PtAu5 (Cmmm, No. 65) / r2SCAN / density of states within about 0.2 eV of the Fermi level 0.296 states/eV per atom
W7Ge (Pm-3, No. 200) / rVV10 / density of states within about 0.2 eV of the Fermi level 0.508 states/eV per atom
VTi3C2N2 (P4/mmm, No. 123) / rev-vdW-DF2 / density of states within about 0.2 eV of the Fermi level 0.431 states/eV per atom
NiGe (P213), on the lattice of NiSi / AM05 / density of states within about 0.2 eV of the Fermi level 0.340 states/eV per atom
VAl (Cmcm) / HSE06 / density of states within about 0.2 eV of the Fermi level 0.310 states/eV per atom / mean Fermi velocity 4.614 10⁵ m/s
CrSnO2 (P63/mmc) / PBEsol (remark: doubtful: the average over energy may be far from the value at the Fermi level itself, and can even change the other way) / density of states within about 0.2 eV of the Fermi level 0.137 states/eV per atom / spin polarisation near the Fermi level 26.21 %
MgZrIrCo (F-43m, No. 216), +3% biaxial strain in the (110) plane / HSE12 / density of states within about 0.2 eV of the Fermi level 0.073 states/eV per atom / energy relative to the unstrained cell 28.88 meV/atom / mean in-plane stress, positive in tension 9.471 GPa
WC-type ruthenium monoboride, -2% biaxial strain in the (10-10) plane / PBEsol / density of states within about 0.2 eV of the Fermi level 0.290 states/eV per atom / mean Fermi velocity 6.505 10⁵ m/s / energy relative to the unstrained cell 18.62 meV/atom / mean in-plane stress, positive in tension -15.34 GPa
YIr2Ga2 (I4/mmm, No. 139) / r2SCAN / density of states within about 0.2 eV of the Fermi level 0.407 states/eV per atom
LaTiPd2Zn (I-4m2, No. 119) / PBEsol / density of states within about 0.2 eV of the Fermi level 1.186 states/eV per atom
AgSn2 (P63/mmc, No. 194), on the lattice of AgIn2 / HSEsol / density of states within about 0.2 eV of the Fermi level 0.360 states/eV per atom
La2Ir2Cu (Immm) / LDA / density of states within about 0.2 eV of the Fermi level 0.625 states/eV per atom
CuRh2Al4 (Cmmm, No. 65) / r2SCAN / density of states within about 0.2 eV of the Fermi level 0.348 states/eV per atom
HfZrCS (P63mc, No. 186) / HSE06 / density of states within about 0.2 eV of the Fermi level 0.171 states/eV per atom
CaF2-type platinum dialuminide, -1.2% uniaxial strain along [001] / HSE06 / density of states within about 0.2 eV of the Fermi level 0.336 states/eV per atom / mean Fermi velocity 11.72 10⁵ m/s / energy relative to the unstrained cell 1.141 meV/atom / uniaxial stress, positive in tension -1.706 GPa
AuGeAs (P3m1, No. 156) / r²SCAN+rVV10 / density of states within about 0.2 eV of the Fermi level 0.421 states/eV per atom / mean Fermi velocity 10.41 10⁵ m/s
AuAl (P213, No. 198) / HSE06 / density of states within about 0.2 eV of the Fermi level 0.208 states/eV per atom
Ba2HgIn (Fm-3m, No. 225) / HSE06 / density of states within about 0.2 eV of the Fermi level 0.776 states/eV per atom / mean Fermi velocity 4.665 10⁵ m/s
HfPd2Ni (I4/mmm) / HSE06 / density of states within about 0.2 eV of the Fermi level 0.311 states/eV per atom / mean Fermi velocity 6.087 10⁵ m/s
Ag2Fe2SeTe3 (C2, No. 5) / PBEsol (remark: not the ground state) / density of states within about 0.2 eV of the Fermi level 1.207 states/eV per atom / spin polarisation near the Fermi level -44.70 % / largest spin moment on one atom 2.455 μB
HfZr3Ag2 (P4mm, No. 99) / HISS / density of states within about 0.2 eV of the Fermi level 0.332 states/eV per atom
MnGaGe (P4/nmm) / HISS / density of states within about 0.2 eV of the Fermi level 0.250 states/eV per atom / spin polarisation near the Fermi level -2.39 % / largest spin moment on one atom 4.287 μB [observed: ordered moment 1.66 μB (Cu2Sb type, for Mn, M(I) site)]
ZrTiSe2Te2 (P3m1, No. 156), -0.5% uniaxial strain along [11-20] / OFR2 / density of states within about 0.2 eV of the Fermi level 0.309 states/eV per atom
TiNbMoAl (P4mm, No. 99), +3.6% shear strain between [001] and [110] / r2SCAN / density of states within about 0.2 eV of the Fermi level 0.462 states/eV per atom / mean Fermi velocity 2.950 10⁵ m/s / energy relative to the unstrained cell 5.217 meV/atom / shear stress 2.759 GPa
Pt7Ni2 (P-31m), +2.4% biaxial strain in the (11-20) plane / r2SCAN / density of states within about 0.2 eV of the Fermi level 0.881 states/eV per atom / spin polarisation near the Fermi level -25.92 % / largest spin moment on one atom 1.249 μB / energy relative to the unstrained cell 18.26 meV/atom / mean in-plane stress, positive in tension 7.991 GPa
La3CoSn (Pm-3m, No. 221), +0.8% biaxial strain in the (111) plane / HISS+SOC / density of states within about 0.2 eV of the Fermi level 0.576 states/eV per atom / energy relative to the unstrained cell 1.288 meV/atom / mean in-plane stress, positive in tension 0.887 GPa
La3In2Ga (P-3m1, No. 164), +1.5% uniaxial strain along [11-20] / r²SCAN+D3(BJ) / density of states within about 0.2 eV of the Fermi level 0.492 states/eV per atom / energy relative to the unstrained cell 1.210 meV/atom / uniaxial stress, positive in tension 0.906 GPa
HfNiZn2 (F-43m, No. 216) / TM / density of states within about 0.2 eV of the Fermi level 0.415 states/eV per atom / mean Fermi velocity 3.898 10⁵ m/s
zirconium trialuminide (Al3Zr) (P4/mmm, No. 123) / PBEsol / density of states within about 0.2 eV of the Fermi level 0.675 states/eV per atom / Drude plasma energy (mean over directions) 5.781 eV / Drude plasma energy (in the basal plane) 5.774 eV / resistivity times mean free path, ρλ (mean over directions) 9.493 10⁻¹⁶ Ω m² / resistivity times mean free path, ρλ (in the basal plane) 9.281 10⁻¹⁶ Ω m² / resistivity times mean free path, ρλ (along c) 9.948 10⁻¹⁶ Ω m²
A15 Nb3Sb / vdW-DF3-opt2 / density of states within about 0.2 eV of the Fermi level 0.599 states/eV per atom
3R-niobium disulfide, +1% biaxial strain in the (0001) plane, other dimensions held / optB88-vdW / density of states within about 0.2 eV of the Fermi level 1.022 states/eV per atom / mean Fermi velocity 2.026 10⁵ m/s / energy relative to the unstrained cell 3.263 meV/atom / mean in-plane stress, positive in tension 2.289 GPa
HfCdGa2 (P4/mmm, No. 123) / optB88-vdW / density of states within about 0.2 eV of the Fermi level 0.333 states/eV per atom / mean Fermi velocity 7.330 10⁵ m/s